Calculated properties

compound	symmetry	system	theory	remark	result
IrO2	P42/mnm	Na on Ir's site	r2SCAN	-	partial charge on sodium from Bader analysis 0.86 e; μ(Na) 0 μ_B; relaxation volume 3.0 Å³; minimum Na-O distance 2.08 Å
tantalum nitride	P-6m2	sodium diffusion by exchange with a vacancy, on Ta's site, paired with a vacancy of Ta	r2SCAN	a structure wasn't relaxed in its final electronic state	Bader charge on Na in the most stable configuration 0.80 e; magnetic moment of Na in the lowest-energy state 0.01 μ_B; defect-induced volume change upon relaxation, lowest-energy state -3.6 Å³; shortest Na–N interatomic distance in the most stable configuration 2.26 Å; shortest Na–Ta interatomic distance in the most stable configuration 2.78 Å
RuTi	Pm-3m	sodium diffusion by exchange with a vacancy, on Ti's site, paired with a vacancy of Ti	r2SCAN	-	Bader atomic charge of sodium in the transition-state configuration 0.73 e; transition-state sodium magnetic moment 0 μ_B; defect relaxation volume in the saddle-point configuration 1.6 Å³; d_min(Na-Ru) at the TS 2.71 Å; d_min(Na-Ti) at the TS 3.02 Å
ZrB2	P6/mmm	Na on Zr's site	r2SCAN	-	partial charge on sodium from Bader analysis 0.79 e; μ(Na) 0 μ_B; relaxation volume 0.3 Å³; minimum Na-B distance 2.55 Å; minimum Na-Zr distance 3.15 Å
Ni3Si	Pm-3m	Na on Si's site	r2SCAN	-	partial charge on sodium from Bader analysis 0.73 e; μ(Na) 0.01 μ_B; relaxation volume 6.2 Å³; minimum Na-Ni distance 2.54 Å